Formula  Space group  Case  Functional  Remark  Result
wurtzite germanium carbide  -  -  r2SCAN meta-GGA  -  Voigt–Reuss–Hill shear modulus 162.3 GPa; VRH-averaged elastic modulus E 378.4 GPa; stiffness matrix element C11 428.1 GPa; stiffness matrix element C12 91.16 GPa; stiffness matrix element C13 44.29 GPa; stiffness matrix element C33 483.2 GPa
Y2Ir3Ga  R-3m  -  HSE06 hybrid DFT  -  computed band gap 0.0 eV
Co1 Ni3 S2 Se2  #111  2 + 2 superlattice  r2SCAN+rVV10  -  net magnetic moment μ 0.2 μ_B/atom
Ge2 Se1 Te1  -  two-dimensional crystal, two layers, parallel, Se over a deeper Ge  DFT-LDA  doubtful  workfunction 3.9 eV
IrGe  P63/mmc  -  HSE06 hybrid DFT  -  density of electronic states g(E) within roughly 0.4 eV on either side of the Fermi level 0.283 states/eV per atom
CuPtAl3  P2/c  2 + 2 superlattice  HSE06 hybrid DFT  -  mean atomic volume 15 Å³ per atom
Cu2 Ge1 Ni2 Si1 Sr2  #156  1 + 1 superlattice  DFT (PBEsol)  -  mean atomic volume 19 Å³ per atom
Ga1 In1 S1 Se2  -  two-dimensional crystal, two layers, turned 180°, Se over In  r2SCAN+D3(BJ)  doubtful: the k-mesh, or the interpolation on it, may be too coarse  workfunction 4.0 eV
Ag1 Cu1 In2  #187  -  RPA@r2SCAN  -  formation energy per atom 0.1 eV atom⁻¹
Au1 Co1 Cu1 Ni2  #99  1 + 1 superlattice  MACE-MPA-0 (machine-learned potential)  -  formation energy per atom 0.1 eV atom⁻¹
Ge2 Ta3 Ti3  #148  2 + 2 superlattice  DFT (PBEsol)  -  mean atomic volume 16 Å³ per atom
As1 Cu1 Ge1 S1  #160  -  DFT-LDA  doubtful: it includes the strain energy of another functional's geometry  formation energy per atom -0.2 eV atom⁻¹
Al2 Co2 Nb1 Ru2 Ta1  #115  2 + 2 superlattice  SOGGA  -  mean atomic volume 14 Å³ per atom
Ge2 N4 O1 S1 Si2  #8  1 + 1 superlattice  r2SCAN meta-GGA  -  harmonic average of the effective mass of holes over crystal directions 2.088 m_0
Co1 Ir4 Ni2 Pt1  #115  2 + 2 superlattice  r2SCAN+rVV10  -  mean atomic volume 13 Å³ per atom
Ir6 Nb1 W1  #164  2 + 2 superlattice  MACE-MPA-0 (machine-learned potential)  -  bulk modulus B_0 390 GPa